monoclinic TaW2Mo in C2/m, 44% unlike-species pairs, C2/m ordering
functional: r²SCAN+rVV10
calculated band gap: 0.0 eV

trigonal ordered Cd0.5Zn0.5Te in P3m1
functional: BLYP
calculated band gap: 0.3 eV

Na3Cl2I in P-3m1, +2.4% biaxial strain in the (0001) plane, other dimensions held
functional: HSE06@PBE
calculated band gap: 3.9 eV

MoPtSi in I4mm
functional: GGA-PBEsol
calculated band gap: 0.0 eV